ZnHfWO$_6$ (space group Pbcn, orthorhombic), gap: HSE06, wavelength: 480, thickness: 500 / DFT (r2SCAN) / calculated Kane energy E$_P$ of the lowest direct interband transition: 0.05 eV
G-La$_2$Si$_2$O$_7$ (space group P2$_1$/c, monoclinic), gap: HSE06, wavelength: 265, thickness: 500 / DFT (r2SCAN) / calculated Kane energy E$_P$ of the lowest direct interband transition: 0.00 eV